Simulation summary

According to r²SCAN, an O atom (bonded to 1 In and 3 Ga; 2.48 Å from the defect) at interstitial H (charge -1; as a hydroxyl; nearest metals Zn at 2.5 Å, Ga at 2.7 Å, Ga at 2.8 Å, Zn at 2.8 Å and In at 2.9 Å) in a-InGaZnO4 (cooling rate 3 K/ps) (remark: not checked against measurements; a learned potential made the glass; metals trap two of the electrons, and in HSE06 such forms are almost never as stable as charge +1; without the cell's charged background, about 0.2 eV higher per unit of positive charge; with the core hole its sign may differ) has an initial-state O 1s core-level binding energy shift relative to the O average in the defect-free film of -0.19 eV and an initial-state oxygen 1s core-electron binding energy minus that of the same atom without the defect of 0.06 eV.